First-principles data

Formula & Symmetry & Method & Shear elastic modulus [GPa] & Young's modulus [GPa] \\
\hline
Ge2 O10 Zn4 & Imm2 & DFT-r2SCAN & 27 & 74 \\